First-principles data

## gaseous GaF2(OCH3)
RPBE//r2SCAN+rVV10 results
remark: only r2SCAN+rVV10 has a lab check's verdict
energy of dimerization per dimer, negative for a bound dimer: -1.67 eV

## gaseous AlF2(OCH3)
ωB97M-V//r2SCAN+rVV10 results
remark: only r2SCAN+rVV10 has a lab check's verdict
energy of dimerization per dimer, negative for a bound dimer: -3.15 eV

## gaseous In(OCH3)3
HSE06-D3(BJ)//r2SCAN+rVV10 results
remark: only r2SCAN+rVV10 has a lab check's verdict
energy of dimerization per dimer, negative for a bound dimer: -2.26 eV